DFT results

Calculations on substitutional Br on the O site in alpha-quartz SiO2 (P3221) with DD-RSH-CAM (remark: a charge may not be stable; this method missed its lab check on levels) yield an emission width at 300 K (hole capture at charge 0) of 1.16 eV.
With DD-RSH-CAM, we obtain for interstitial W in α-Ga2O3 (remark: a lower state may be missing; an unsure finite-size correction; this method missed its lab check on levels) an emission width at 300 K (electron capture at charge +6) of 0.76 eV.